First-principles data

Within vdW-DF2, Bi incorporated on the Cd sublattice in wurtz-stannite Ag2CdS4Si (site fraction 1/4) (remark: doubtful: it includes the strain energy of another functional's geometry) is found to have a substitution energy of 1.81 eV.

Sn incorporated on the Al sublattice (site 4 of 5) in AgAl7Ca2 (space group C222) (site fraction 1/21) was studied in r²SCAN (remark: doubtful: it includes the strain energy of another functional's geometry), where its substitution energy equals 0.11 eV.